First-principles data

beta-LaSc<sub>3</sub>B<sub>4</sub>O<sub>12</sub> [R32, No. 155] by r2SCAN+U => magnetic moment 0.0 Bohr magnetons per atom
CdAlBiTe [Pmn21] by r2SCANh => magnetic moment 0.0 Bohr magnetons per atom
OsMoNb<sub>2</sub> [Fm-3m, No. 225] by r²SCAN => magnetic moment 0.0 Bohr magnetons per atom
InCdAgS<sub>3</sub> [Cc, No. 9] by r2SCAN+rVV10 => magnetic moment 0.0 Bohr magnetons per atom